Simulation summary

Th₂N₂Po (I4/mmm) / r2SCAN shifted to the HSE06 gap + SOC / ordinary refractive index at 589 nm 3.66 / RI at 589 nm (along c) 3.26
RuRb₃OF₅ (I4mm) / r2SCAN shifted to the HSE06 gap / ordinary refractive index at 589 nm 1.52 / RI at 589 nm (along c) 1.67
URb₂S₂Br₂ (I4/mmm) / r2SCAN+rVV10 shifted to the HSE06 gap / ordinary refractive index at 589 nm 2.14 / RI at 589 nm (along c) 1.85
NpTl₃Li₂S₆ (C2/m) / r2SCAN shifted to the HSE06 gap / refractive index along the a axis at 589 nm 3.42 / refractive index for 589 nm light polarised parallel to the b-axis 3.51 / index of refraction at 589 nm for light polarized perpendicular to the ab-plane 4.11
SrCa5P4 (C2/m) / r2SCAN+rVV10 shifted to the HSE06 gap / real part of the refractive index at 589 nm with the electric field 15° off the a axis 2.99 / refractive index for 589 nm light polarised parallel to the b-axis 3.07 / n at 589 nm along the indicatrix axis 10° from the crystallographic c axis 3.11
CaGe₄O₉ (C2) / r2SCAN shifted to the HSE06 gap / real part of the refractive index at 589 nm with the electric field 10° off the a axis 1.78 / refractive index for 589 nm light polarised parallel to the b-axis 1.79 / refractive index (589 nm, nearly ⊥ ab plane) 1.80
LaCaB₅O₁₀ (P2₁/c) / r2SCAN shifted to the HSE06 gap / real part of the refractive index at 589 nm with the electric field 9° off the a axis 1.69 / refractive index for 589 nm light polarised parallel to the b-axis 1.70 / refractive index (589 nm, nearly ⊥ ab plane) 1.71
NbGd₂KO₆ (C2/m) / r2SCAN shifted to the HSE06 gap / refractive index (589 nm, nearly ⊥ ab plane) 2.00 / real part of the refractive index at 589 nm with the electric field 6° off the a axis 2.01 / refractive index for 589 nm light polarised parallel to the b-axis 2.02
Tl2Sc2USe6 (C2/m) / r2SCAN+rVV10 shifted to the HSE06 gap / n at 589 nm along the indicatrix axis 7° from the crystallographic c axis 2.69 / real part of the refractive index at 589 nm with the electric field 14° off the a axis 2.79 / refractive index at 589 nm in a direction 10° from the b axis 2.81
Gd₂Te₄SO₁₄ (P1̄) / r2SCAN shifted to the HSE06 gap / refractive index at 589 nm in a direction 17° from the b axis 1.95 / n at 589 nm along the indicatrix axis 41° from the crystallographic c axis 2.02 / real part of the refractive index at 589 nm with the electric field 20° off the a axis 2.07
MnRbHP₃O₁₀ (C2) / r2SCAN+U shifted to the HSE06 gap / refractive index nearly perpendicular to (100) at a wavelength of 589 nm 1.55 / refractive index for 589 nm light polarised parallel to the b-axis 1.65 / n at 589 nm along the indicatrix axis 7° from the crystallographic c axis 1.67
In₃AgAs₂S₂ (P4̄m2) / r2SCAN+rVV10 shifted to the HSE06 gap / ordinary refractive index at 589 nm 3.06 / RI at 589 nm (along c) 3.07
CsH₅I₂O₆F₄ (P2₁/c) / r2SCAN shifted to the HSE06 gap / refractive index for 589 nm light polarised parallel to the b-axis 1.67 / n at 589 nm along the indicatrix axis 20° from the crystallographic c axis 1.68 / real part of the refractive index at 589 nm with the electric field 19° off the a axis 1.75
NaZnVF6 (P-31c) / r2SCAN+U shifted to the HSE06 gap / ordinary refractive index at 589 nm 1.49 / RI at 589 nm (along c) 1.44
AuYBaSeS₂ (Cmcm) / r2SCAN+rVV10 shifted to the HSE06 gap / refractive index along the a axis at 589 nm 2.81 / refractive index for 589 nm light polarised parallel to the b-axis 2.73 / RI at 589 nm (along c) 2.83
C₄H₅AgN₄O₃ (P2₁) / r2SCAN+rVV10 shifted to the HSE06 gap / refractive index nearly perpendicular to (100) at a wavelength of 589 nm 1.66 / n at 589 nm along the indicatrix axis 6° from the crystallographic c axis 1.94 / refractive index for 589 nm light polarised parallel to the b-axis 2.06